Simulation summary

| crystal | space group | system | method | remark | formation energy [eV per atom] |
|---|---|---|---|---|---|
| calcium iron gold silicide (CaFeAuSi2) | I-4m2, tetragonal | - | PBEsol | not the ground state | -0.46 |
| SrCaCu2Al6 | Amm2 | - | PBEsol | - | -0.29 |
| lanthanum silver antimonide (LaAg3Sb2) | P-3m1, trigonal | - | HSE06 | doubtful: it includes the strain energy of another functional's geometry | -0.54 |
| C2P2Te3 | Pnma, orthorhombic | - | rVV10 | - | 0.81 |
| nickel aluminum selenide (Ni5AlSe2) | I4/mmm, tetragonal | - | r2SCAN+D3(BJ) | - | -0.44 |
| yttrium lanthanum indium oxide (Y4LaIn3O12) | P-1, triclinic | - | SCAN | doubtful: it includes the strain energy of another functional's geometry | -3.07 |
| AuLa2LiO2S2 | P-4m2, tetragonal | - | r²SCAN | - | -2.46 |
| As2Ga2In3Sb3 | C2, monoclinic | - | TPSS | doubtful: it includes the strain energy of another functional's geometry | -0.15 |
| Ba-Cu-Ga compound BaCu2Ga | R-3m, rhombohedral | - | r2SCAN+D3(BJ) | doubtful: it includes the strain energy of another functional's geometry | -0.22 |
| Cu2HgS2SeSnTe | Cm, monoclinic | - | PBEsol | - | -0.24 |
| HfSSe3Sn | - | free-standing 2D crystal | r²SCAN | - | -0.97 |
| rhombohedral Lu6MoO12 | R-3 | - | PBEsol | - | -3.29 |
| Hf4CrC2N3 | I4mm | - | r²SCAN | not the ground state | -1.35 |
| sodium scandium manganese oxide (Na2ScMnO4) | P2/m, monoclinic | - | r²SCAN | - | -2.59 |
| Ag-Cu-Al compound AgCu3Al6 | P3m1, trigonal | - | PBEsol | - | -0.11 |
| Pt2S3Se3Sn | P3m1, trigonal | - | LDA | doubtful: it includes the strain energy of another functional's geometry | -0.42 |